Computed values

At the ωB97M-V with measured sublimation enthalpies level, the net reaction MoO2Br2(gas) + 3 CH3OH(gas) → Mo(solid) + 3 HCHO(gas) + 2 HBr(gas) + 2 H2O(gas) (remark: this method missed its lab check) shows a reaction enthalpy at 298 K of 1.89 eV.